- β-Si<sub>3</sub>N<sub>4</sub>(0001) with surface densities of 6.0 nm⁻² for NH<sub>2</sub> and 6.0 nm⁻² for NH, band of the antisymmetric N-H stretch of hydrogen-bonded NH2 bonded to Hf and Si (mixed with the N-H stretch of weakly hydrogen-bonded NH2 bonded to Hf and Si; one mode per cell) at the reacting site after the step N-H* + HfI4 → N-HfI3* + HI, 1.5 nm² cell: rev-vdW-DF2 (remark: such values missed their lab check in r2SCAN+rVV10; the product may have lower forms) harmonic frequency 3375 1/cm
- amorphous SiO<sub>2</sub> surface model (OH coverage = 4.1 nm⁻²), band of the bend of CH bonded to two C and Hf (mixed with the C-C stretch of CH bonded to two C and Hf; the 3rd highest in wavenumber of 6 such; 2 modes per cell) at the reacting site before the step O-H* + (O)2Hf(C5H5)(NMe2)* → (O)3Hf(C5H5)* + HNMe2 (earlier: HfCp(NMe2)3 binds at O-H and loses NMe2 as HNMe2, then the grafted group loses NMe2 as HNMe2 to another O-H), 1.5 nm² cell: rev-vdW-DF2 (remark: such values missed their lab check in r2SCAN+rVV10; one small patch, and a learned potential made the glass) harmonic freq. (intensity-weighted avg.) 1053 1/cm
- CdTe, complex of a P-for-Te substitution and a P-for-Te substitution, charge +2, C1 symmetry, further mode above the host's phonon bands: the highest of 3, largest on a Cd with 3 Te as neighbours: r2SCAN harmonic vibrational frequency 173 1/cm
- adsorbate-free W(110), band of the Mo-F stretch of F bonded to Mo and W (mixed with the W-F stretch of F bonded to Mo and W; 2 modes per cell) at the reacting site after the step MoF6 → MoF5* + F*, 1.1 nm² cell: PBEsol (remark: such values missed their lab check in r2SCAN+rVV10; the product may have lower forms) harmonic freq. (intensity-weighted avg.) 473 1/cm
- bare AlN(10-10), band of the antisymmetric Al-N stretch of N bonded to three Al and Hf (the 2nd highest in wavenumber of 3 such; one mode per cell) at the reacting site after the step Hf(NMe2)4 → Hf(NMe2)3* + NMe2*, 0.9 nm² cell: PBEsol (remark: the product may have lower forms) harmonic frequency 698 1/cm
- clean p(2×2)-reconstructed Si(100) surface with asymmetric dimers, band of the symmetric C-H stretch of CH3 bonded to N (5 modes per cell) at the reacting site after the step HfCp(NMe2)3 → Hf(C5H5)(NMe2)2* + NMe2*, 1.2 nm² cell: PBEsol (remark: the product may have lower forms) harmonic freq. (intensity-weighted avg.) 2869 1/cm
- adsorbate-free Mo(110), band of the rock of CH3 bonded to N (the 3rd highest in wavenumber of 4 such; one mode per cell) at the reacting site before the step NMe2* → MeN=CH2* + H* (earlier: NMe2 is adsorbed alone), 1.1 nm² cell: PBEsol (remark: such values missed their lab check in r2SCAN+rVV10) harmonic frequency 1023 1/cm
- adsorbate-free Ru(0001), band of the rock of CH3 bonded to N (mixed with the antisymmetric deformation of CH3 bonded to N; the highest in wavenumber of 3 such; 4 modes per cell) at the reacting site after the step Ti(NMe2)4 → Ti(NMe2)3* + NMe2*, 1.0 nm² cell: r²SCAN+rVV10 (remark: such values missed their lab check in r2SCAN+rVV10; the product may have lower forms) harmonic freq. (intensity-weighted avg.) 1255 1/cm, harmonic wavenumber with deuterium substituted for hydrogen 1177 1/cm
- zinc-blende GaAs [F-43m], Mg on Ga's site next to O on As's site, charge -2, Cs symmetry, local vibrational mode: the highest of 3: PBEsol at r²SCAN's lattice harmonic vibrational frequency (64-site supercell, single k-point) 489 1/cm
- bixbyite Y<sub>2</sub>O<sub>3</sub>, complex of an Al-for-Y substitution and an Al-for-Y substitution, charge 0, C1 symmetry, local vibrational mode: the highest of 3, mainly a stretch of O-Al: r2SCAN (remark: its lab check passed, but had no case like this; the structure may be metastable in r2SCAN) harmonic vibrational frequency 660 1/cm, ω<sub>harm</sub> (¹⁶O→¹⁸O, one O at 1.82 Å from defect Al) 653 1/cm
- wurtzite GaN [P63mc], B on Ga's site next to a vacancy of Ga, charge -3, C1 symmetry, further mode above the host's phonon bands: the highest of 2 calculated, largest on an N with 3 Ga as neighbours: r2SCAN (remark: the defect has a further local mode, which wasn't calculated; further local modes may be missing) harmonic vibrational frequency 804 1/cm
- Ge(100)-2×1 saturated with one SH and one H per dimer (SH groups aligned on one side of the row), band of the Ge-S stretch of SH bonded to Ge (3 modes per cell) at the reacting site before the step S-H* + Hf(NMe2)4 → S-Hf(NMe2)3* + HNMe2, 1.3 nm² cell: r²SCAN+rVV10 harmonic freq. (intensity-weighted avg.) 377 1/cm, harmonic wavenumber with deuterium substituted for hydrogen 373 1/cm